Calculated properties

In-Ga-O in the amorphous phase (In:Ga at. ratio 1:1), In atom (neighbours O at 2.06, 2.10, 2.15, 2.17 and 2.29 Å; nearest metal Ga at 2.96 Å; 3.76 Å from the defect) at an O vacancy (charge +2; the missing O was bonded to 3 Ga; nearest metals Ga at 2.0 Å, Ga at 2.2 Å, Ga at 2.3 Å, Ga at 3.2 Å and In at 3.5 Å) by r²SCAN (remark: not checked against measurements; a learned potential made the glass; without the cell's charged background, about 0.2 eV higher per unit of positive charge; with the core hole its sign may differ) => initial-state ΔBE(In 1s) vs. the In mean in the defect-free film 0.26 eV, initial-state ΔBE(In 1s) vs. the same atom without the defect 0.41 eV
the aqueous oxidation of the Si-H bond of Si(OSiH3)2(SiH3)-H (a cluster model of silicon's native oxide) by peracetic acid with HF, 3 further explicit waters, etchant at 1 mol/L, its parts already together, multistep oxidation by B3LYP-D4/C-PCM (remark: this method missed its lab check) => Gibbs energy change at 25 °C on going from the structure at the foot of the ωB97M-V barrier to the one at its top 88.1 kJ mol⁻¹
V_O+H near the SiO2/Si0.5Ge0.5(001) interface, with the Si0.5Ge0.5 strained to Si, 0.3 Å into the Si0.5Ge0.5 from interface 1 by HISS (remark: one site in one model; not checked against measurements) => dissociation energy for release of a free H atom, defect charge q = 0 in both initial and final states 1.84 eV, binding energy with respect to free atomic hydrogen (positive if favorable) for a Fermi level at the Si0.5Ge0.5 valence band edge 2.26 eV, H binding energy E_b (free-atom reference, positive if bound, E_F at Si0.5Ge0.5 midgap) 1.84 eV, H removal energy referenced to the free atom at E_F = E_v + E_g of Si0.5Ge0.5 (positive if bound) 2.07 eV
gaseous Ta(N(CH3)2)4Cl by ωB97X-D3(BJ) => dipole moment μ 3.77 D